PbBaOS (R3m), ε_[0001] = -2%, uniaxial | PBE | strain energy E$_s$ 1.815 meV atom⁻¹ | σ$_{uniaxial}$ (tensile > 0) -1.082 GPa
CoAgCuAl (I-4m2), +2% biaxial strain in the (001) plane | EAM (force field) | strain energy E$_s$ 3.755 meV atom⁻¹ | mean biaxial stress (tension positive) 1.994 GPa
cadmium mercury zinc telluride (CdHg$_2$Zn$_2$Te$_5$) (Imm2), [100] axis strained by +2.25%, remaining dimensions unchanged | r2SCAN | strain energy E$_s$ 3.495 meV atom⁻¹ | σ$_{uniaxial}$ (tensile > 0) 1.508 GPa
Ge$_3$Si$_3$N$_8$ (R3), +0.5% (0001) biaxial strain | MACE-MPA-0 (machine-learned potential) | strain energy E$_s$ 0.810 meV atom⁻¹ | mean biaxial stress (tension positive) 2.358 GPa
SiGe (Imm2), [100] axis strained by +1.6%, remaining dimensions unchanged | PET-MAD-S 1.6 (machine-learned potential) | strain energy E$_s$ 2.484 meV atom⁻¹ | σ$_{uniaxial}$ (tensile > 0) 2.285 GPa
GaIn$_2$AsSb$_2$ (P3m1), [1$\bar{1}$00] axis strained by +2%, remaining dimensions unchanged | PET-OMat-S (machine-learned potential) | strain energy E$_s$ 2.892 meV atom⁻¹ | σ$_{uniaxial}$ (tensile > 0) 1.424 GPa
TaGeSi (P3212), -1% biaxial strain in the (11-20) plane | MACE-MPA-0 (machine-learned potential) | strain energy E$_s$ 4.675 meV atom⁻¹ | mean biaxial stress (tension positive) -5.039 GPa
Rb$_4$HCl$_3$ (P4/mmm), -0.5% (100) biaxial strain | PBE | strain energy E$_s$ 0.368 meV atom⁻¹ | mean biaxial stress (tension positive) -0.132 GPa
SnHfS$_3$O (Cm), [010] axis strained by +3.6%, remaining dimensions unchanged | PET-OMat-S (machine-learned potential) | strain energy E$_s$ 10.78 meV atom⁻¹ | σ$_{uniaxial}$ (tensile > 0) 4.298 GPa
GaIn$_2$N$_2$As (P3m1), [0001] axis strained by +2%, remaining dimensions unchanged | PET-OMAD-S (machine-learned potential) | strain energy E$_s$ 3.640 meV atom⁻¹ | σ$_{uniaxial}$ (tensile > 0) 3.221 GPa
Sn-Cu-Au compound Sn$_4$CuAu$_3$ (P$\bar{3}$m1), +2% (0001) biaxial strain | PW91 (remark: doubtful: it includes the strain energy of another functional's geometry) | strain energy E$_s$ 5.797 meV atom⁻¹
yttrium orthotantalate (YTaO$_4$) (P2$_1$), +0.5% (010) biaxial strain | PBE | strain energy E$_s$ 0.391 meV atom⁻¹ | mean biaxial stress (tension positive) 1.287 GPa
Cu2As2O7 (C2), +2% biaxial strain in the (100) plane | PBE (remark: not the ground state; doubtful) | strain energy E$_s$ 3.927 meV atom⁻¹
PbB2GeO6 (R-3), -3% biaxial strain in the (0001) plane | PBEsol | strain energy E$_s$ 16.45 meV atom⁻¹ | mean biaxial stress (tension positive) -7.746 GPa
Co$_2$PAs (Pmc2$_1$), -2.4% (001) biaxial strain | PET-MAD-S 1.6 (machine-learned potential) | strain energy E$_s$ 11.78 meV atom⁻¹ | mean biaxial stress (tension positive) -6.705 GPa
BST 50/50 (BaSrTi$_2$O$_6$) (Pmm2), [001] axis strained by +2.4%, remaining dimensions unchanged | rigid-ion Morse (force field) (remark: doubtful) | strain energy E$_s$ 6.542 meV atom⁻¹ | σ$_{uniaxial}$ (tensile > 0) 6.866 GPa
Pt-Ni-Ag-Cu compound Pt$_2$NiAg$_2$Cu$_7$ (Pmm2), +2% (001) biaxial strain | SevenNet-l3i5 (machine-learned potential) | strain energy E$_s$ 4.388 meV atom⁻¹ | mean biaxial stress (tension positive) 2.454 GPa
SnSi4C5 (I-4m2), +1.5% biaxial strain in the (001) plane | GFN1-xTB (tight binding) | strain energy E$_s$ 5.529 meV atom⁻¹ | mean biaxial stress (tension positive) 4.990 GPa
wurtzite gallium monoarsenide (P6$_3$mc), -3% (0001) biaxial strain | MACE-MPA-0 (machine-learned potential) | strain energy E$_s$ 20.89 meV atom⁻¹ | mean biaxial stress (tension positive) -4.912 GPa
EuGe2-type calcium disilicide, -2.25% biaxial strain parallel to (11$\bar{2}$0), zero out-of-plane strain | MACE-MPA-0 (machine-learned potential) | strain energy E$_s$ 10.33 meV atom⁻¹ | mean biaxial stress (tension positive) -3.677 GPa
Nb$_2$TaCN$_2$ (Imm2), -2% (010) biaxial strain | PET-OMat-S (machine-learned potential) | strain energy E$_s$ 18.48 meV atom⁻¹ | mean biaxial stress (tension positive) -14.01 GPa
barium calcium titanium oxide (BaCaTi$_2$O$_6$) (P4/mmm), ε_[110] = +0.5%, uniaxial | rigid-ion Morse (force field) | strain energy E$_s$ 0.241 meV atom⁻¹ | σ$_{uniaxial}$ (tensile > 0) 1.266 GPa
GaAl$_3$Sb$_2$As$_2$ (Cmm2), +3.6% (001) biaxial strain | PBEsol | strain energy E$_s$ 17.85 meV atom⁻¹ | mean biaxial stress (tension positive) 2.967 GPa
NaLaZr2O6 (Imm2), -1% uniaxial strain along [010] | PET-MAD-S 1.6 (machine-learned potential) | strain energy E$_s$ 1.028 meV atom⁻¹ | σ$_{uniaxial}$ (tensile > 0) -2.468 GPa